Simulation summary

r2SCAN predicts that titanium segregated at the W(001)∥TiN(001) coincidence interface (A = 0.80 nm² per solute, coincidence lattice of 8:9 surface meshes, azimuthal rotation 45°, TiN strained by -0.2% and -0.2%) (remark: not checked against measurements; an idealized interface, with no sites tried inside the TiN) has a free-surface segregation energy of a substitutional solute in bulk tungsten, segregated to the TiN fracture surface (negative if bound) of 3.04 eV.